| crystal | space group | case | method | remark | result |
|---|---|---|---|---|---|
| As$_{2}$SSe$_{2}$ | R$\bar{3}$m | free-standing 2D crystal, 2 layers | PBEsol+D3(BJ) | - | electron affinity 4.54 eV |
| Mn$_{8}$Al$_{7}$As | I4/mmm | close pair | DFT-PBEsol | - | density of states within about 0.4 eV of the Fermi level 0.955 states/eV per atom; spin polarisation near the Fermi level -74.49 %; net spin moment of the cell 24.92 μB; largest spin moment on one atom 1.857 μB |
| Ba$_{4}$Ca$_{4}$ZnCd$_{3}$ | Cm | - | DFT-PBEsol | - | energy of mixing from BaCaZn and BaCaCd in the Cmcm structure 3.770 meV/atom |
| Y3Zn2Si4 | C2/m | - | vdW-DF2 | doubtful: it includes the strain energy of another functional's geometry | formation energy -0.44 eV per atom |
| Mo$_{2}$P$_{3}$ | P$\bar{6}$m2 | neutral point defect V$_{\mathrm{P}}$ (4-fold site), 35-atom cell, P-rich | DFT (LDA) | doubtful: it includes the strain energy of another functional's geometry | formation energy 3.65 eV |
| ScTiIr | Pnma | (010)-oriented surface, 8.6 Å film | HSE12s | - | work function 3.82 eV |
| Ca2ScBiO6 | P21/c | Sb substituting for Bi, 1 in 4 | DFT-HSE06 | - | calculated widest gap near the Fermi level 3.808 eV; calculated gap between filled and empty levels 3.808 eV |
| In$_{2}$Ga$_{3}$Al$_{2}$Sb$_{7}$ | Imm2 | neutral point defect V$_{\mathrm{Ga}}$ (site 3 of 3), 28-atom cell | DFT (LDA) | - | calculated gap between filled and empty levels 0.000 eV |
| InGa$_{4}$P$_{5}$ | I$\bar{4}$m2 | (100)-oriented surface, 5.9 Å film | DFT-HSE06 | - | calculated smallest direct gap 1.403 eV |
| Al$_{6}$BAs$_{7}$ | R3m | - | DFT-HSE06 | - | calculated widest gap near the Fermi level 1.076 eV; calculated gap between filled and empty levels 1.076 eV |
| Y$_{4}$Sb$_{3}$ | I$\bar{4}$3d | point defect Bi$_{\mathrm{Sb}}$, 1 in 12 | OFR2 | doubtful: it includes the strain energy of another functional's geometry | substitution energy 0.61 eV |
| B$_{4}$NP$_{2}$As | Cm | - | DFT-r2SCAN | - | density of states within about 0.2 eV of the Fermi level 0.049 states/eV per atom |